Simulation summary

We ran vdW-DF-cx on GaIn2BP4 (space group Pm, #6) (remark: doubtful: the gap is so narrow that the bands may be inverted) and found that its reciprocal of the direction-averaged inverse hole effective mass is 0.169 m0.

We ran r²SCAN+rVV10 on WMoO4 (space group Cm, #8) (at 3 GPa) and found that its reciprocal of the direction-averaged inverse hole effective mass is 0.444 m0.

We ran revTPSS on HZO (space group P-4m2, #115) (at 3 GPa) (remark: doubtful) and found that its reciprocal of the direction-averaged inverse hole effective mass is 1.169 m0.

We ran mBJ on magnesium silicon nitride (space group P3m1, #156) (same cell size and shape as MgGeN2) (remark: doubtful) and found that its reciprocal of the direction-averaged inverse hole effective mass is 1.208 m0.

We ran GGA-PBEsol on Ta2O5 (space group Cmmm) and found that its reciprocal of the direction-averaged inverse hole effective mass is 2.109 m0.

We ran GGA-PBE on GeSi2O6 (space group C2) (+1% biaxial strain in the (010) plane) (remark: doubtful) and found that its reciprocal of the direction-averaged inverse hole effective mass is 3.560 m0.

We ran GGA-PBE on InGa3As4 (space group R3m, #160) (same cell size and shape as InGa3P4) and found that its reciprocal of the direction-averaged inverse hole effective mass is 0.108 m0.

When CdLaYO4 (space group I4mm) is calculated with revPBE, the reciprocal of the direction-averaged inverse hole effective mass is 1.221 m0.